Computed values

According to r2SCAN+rVV10, a substrate-free HfO<sub>2</sub> film 6 cation layers thick, cut parallel to the (-111) plane of the monoclinic P21/c crystal (bare, doped with 1 N for O and 1 F for O per 44 Å² cell, dopants in the second cation layer) (remark: not checked against measurements) has an average bond-vector distortion on doping, cation layer 1 counted from the dopant side of 0.13 Å, an average bond-vector distortion on doping, cation layer 2 counted from the dopant side of 0.13 Å, an average bond-vector distortion on doping, cation layer 3 counted from the dopant side of 0.03 Å, an average bond-vector distortion on doping, cation layer 4 counted from the dopant side of 0.01 Å, an average bond-vector distortion on doping, cation layer 5 counted from the dopant side of 0.00 Å and an average bond-vector distortion on doping, cation layer 6 counted from the dopant side of 0.00 Å. According to r2SCAN + T-matrix and Boltzmann transport, the point defect Sn<sub>Sb</sub> in zinc-blende gallium(III) antimonide (F-43m) (charge -1, no free-carrier scattering, 1e20 defects/cm³) (remark: this method missed its lab check on dopants that give free carriers; the defect's scattering is probably a little low) has a κ<sub>L</sub> (300 K, defect IFC perturbation only) of 32.5 W m⁻¹ K⁻¹. According to HSE06 ΔSCF on r2SCAN geometries, the Li<sub>Zn</sub>–V<sub>Se</sub> center in zinc-blende ZnSe (charge -1, atom: Zn with 3 Se at 2.52 to 2.60 Å and 2 Zn at 2.97 to 2.98 Å, 1.9 Å from the defect) (remark: such values missed their lab check, which had only other elements) has a Zn 2p core-level shift relative to the perfect crystal of -0.20 eV. At the BEEF-vdW + harmonic transition-state theory on rescaled rev-vdW-DF2 geometries and vibrations level, F out-diffusion at Si-terminated ZrSi<sub>2</sub>(021) (axes c < a < b, the most weakly bound atom of an adsorbed layer of 9.8 F atoms/nm² (6 per cell), with the others left on the surface, from its most stable site 2.58 to 5.16 Å deep to that up to 2.58 Å deep) (remark: not checked against measurements; a lower minimum on the inner side makes the barrier from there higher; the saddle leads to a state with another adatom moved) shows a log₁₀[k(200 °C)/s⁻¹] of 6.2, a log₁₀[k(300 °C)/s⁻¹] of 7.4 and a log₁₀[k(400 °C)/s⁻¹] of 8.2. At the r²SCAN level, an O atom (bonded to 1 In and 3 Zn; to 1 In and 2 Zn without the defect; 2.99 Å from the defect) at an O vacancy holding two H (charge +2; as one H on metal and a hydroxyl; the missing O was bonded to 1 Ga and 3 Zn; nearest metals Zn at 1.9 Å, Zn at 2.0 Å, Zn at 2.3 Å, Ga at 3.1 Å and Zn at 3.4 Å) in amorphous In-Ga-Zn oxide (In:Ga:Zn = 2:1:3) (remark: not checked against measurements; a learned potential made the glass; without the cell's charged background, about 0.2 eV higher per unit of positive charge; with the core hole its sign may differ) shows an O 1s binding energy shift without final-state effects, relative to the O average in the defect-free film of 0.09 eV and a defect-induced initial-state shift in the O 1s binding energy of the same atom of 0.28 eV. According to ωB97M-V//r2SCAN+rVV10, the reaction Ca(CO)* + CO(g) → Ca(CO)2* at a top Ca atom (originally bonded to 7 F) on CaF<sub>2</sub>(111) surface (1.52 nm² cell) (remark: not checked against measurements; a state may be metastable) has a reaction energy of ligand uptake of 2.91 eV. According to r2SCAN ΔSCF, C on O's site next to La on Hf's site in HfZrO4 (Pc) (polar orthorhombic phase, Hf and Zr in alternate (001) planes, charge -1, on the O site with 2 Hf at 2.12 to 2.24 Å and 2 Zr at 2.15 to 2.26 Å, atom: C with 1 O at 1.55 Å, 2 Zr at 2.12 to 2.36 Å, 1 Hf at 2.13 Å and 1 La at 2.47 Å, part of the defect) (remark: such values missed their lab check) has a C 1s core-level binding energy shift relative to substitutional C on the O site in charge state -2 of 2.59 eV, an initial-state component of the C 1s XPS chemical shift, referenced to carbon substituting for oxygen in the -2 charge state of 2.35 eV and a final-state component of the C 1s CLS (vs. C_O with q = -2) of 0.24 eV. According to HSE, the F<sub>O</sub>–Hf<sub>Y</sub> center in cubic yttrium sesquioxide (charge -1, spin 1/2, on the Y site with 6 O at a mean 2.28 Å, about C1 symmetry, nucleus: Y with 6 O at 2.24 to 2.38 Å, 3.71 Å from the atom with the most spin) (remark: hardly checked against measurements for such a metal; the orbital term is left out, and may be large; the isotropic part lacks core polarization) has a ⁸⁹Y Fermi contact coupling a<sub>iso</sub> of -21.3 MHz and a ⁸⁹Y dipolar hyperfine coupling constant T (A∥ = A<sub>iso</sub> + 2T) of -2.93 MHz. According to r²SCAN, Si<sub>i</sub> diffusion in tantalum diboride (P6/mmm) has a Bader atomic charge of silicon in the transition-state configuration of 1.39 e, a transition-state silicon magnetic moment of 0 μ_B, a relaxation volume at the saddle point of 22.6 Å3, a closest Si-B contact in the saddle-point configuration of 1.90 Å and a closest Si-Ta contact in the saddle-point configuration of 2.19 Å. According to rev-vdW-DF2, the band of the bend of OH bonded to Si (mixed with the rock of CH3 bonded to Si; 2 modes per cell) on (101) face of α-cristobalite SiO<sub>2</sub> bearing 2.4 –OSi(CH3)3 and 2.4 –OH groups per square nanometer (1.6 nm² cell) (remark: not checked against measurements; one of several forms of this termination; less sure, as it couples to atoms that were held) has an IR intensity per cell from the dynamic dipole normal to the surface of 11 km/mol. According to HSE, Tc on Si's site in β-Si3N4 (P63/m) (charge +1, spin 1, about Cs symmetry, nucleus: N with 2 Si at 1.76 Å and 1 Tc at 1.92 Å, 1.92 Å from the atom with the most spin) has a spin-up minus spin-down p occupation in the atom's PAW sphere of 0.076 electrons. At the transition-state theory on HSE06-D3(BJ)//r2SCAN+rVV10 with a ωB97M-V cluster correction level, the etch step (*Ge)SiHCl2 + HCl(g) → *GeH + SiHCl3(g) (HCl breaking the last Si-Ge back bond) on H-Ge(111) surface with each top Ge atom singly terminated (1.25 nm² cell) (remark: r2SCAN+rVV10 missed its lab check on barriers) shows a log10 of the rate of passage through the TS in s⁻¹ per free site from the gas-phase reactant at 1 Torr and 25 °C of -23.2, a log10 of the rate of passage through the TS in s⁻¹ per free site from the gas-phase reactant at 1 Torr and 250 °C of -12.1, a log10 of the rate of passage through the TS in s⁻¹ per free site from the gas-phase reactant at 1 Torr and 600 °C of -6.0, a base-10 logarithm of the first-order rate constant in s⁻¹ for reaction of the adsorbed reactant at 25 °C of -18.1 and a base-10 logarithm of the first-order rate constant in s⁻¹ for reaction of the adsorbed reactant at 250 °C of -5.7.